{"compound": "RbSO2F (rubidium fluorosulfite)", "space_group": "P21/m", "method": "PBEsol", "harmonic average of the effective mass of holes over crystal directions [m_e]": 3.889}
{"compound": "Na2AgBi3S6", "space_group": "C2/m", "system": "(001) biaxial strain, ε∥ = +1%, ε⊥ = 0", "method": "PBE", "harmonic average of the effective mass of holes over crystal directions [m_e]": 0.532, "strain energy [meV/atom]": 1.716, "mean in-plane stress (negative in compression) [GPa]": 1.119}